Simulation summary

Ru(0001)-(2×2) with 0.25 ML of O in hcp sites, Ru atom (bonded to 10 C) of intact adsorbed Ru(EtCp)2, coverage 0.99 per nm² by RPBE ΔSCF on r²SCAN+rVV10 geometries (remark: its lab check passed, but had no case like this; less sure for a transition metal in a compound) -> binding energy E<sub>b</sub> of the ruthenium 3d5/2 level with respect to the Fermi energy after calibration to one experimental line 280.11 eV, Ru 3d5/2 core-level shift with respect to the substrate line 0.11 eV
pristine TiN(100), reaction [C2H3O2]* + Ru(tmm)(CO)3 → [C2H3O2]Ru(tmm)(CO)2* + CO (Ru(tmm)(CO)3 = tricarbonyl(trimethylenemethane)ruthenium) at a full inhibitor layer of acetic acid (bound by AcOH → C2H3O2* + ½ H2; 5.6 per nm²), less one molecule per cell,, 1.78 nm² cell, gas at 10 Pa by transition-state theory on r²SCAN+rVV10 (remark: not checked against measurements; an upper limit; from a constrained structure, not a true saddle; other bonds change too; the final products' energy is unknown; the true top may be higher; with estimated vibrations) -> lg(r<sub>net</sub> / s⁻¹) per site, competing pathways excluded, T = 150 °C -11.0, lg(r<sub>net</sub> / s⁻¹) per site, competing pathways excluded, T = 250 °C -9.0, lg(r<sub>net</sub> / s⁻¹) per site, competing pathways excluded, T = 350 °C -7.6
N dangling bond (backed by three Ga) with S in place of the N near the interface of Al2O3 on GaN(0001), 1.3 Å into the GaN from interface 2, the N face, (000-1), of GaN against Al2O3 by DFT-HSE06 (remark: one site in one model) -> total spin moment in charge state 0 0.00 Bohr magnetons, d(S–Ga), shortest bond of the S atom, q = 0 2.254 Å, IAO-based partial atomic charge on S at total charge 0 -0.18 e
the gas-phase dissociative electron attachment e⁻ + GaMeBr → GaMe + Br⁻ by CCSD(T)//ωB97X-D3(BJ) (remark: not checked against measurements) -> minimum energy thermochemically required for the reaction at 0 K -0.98 eV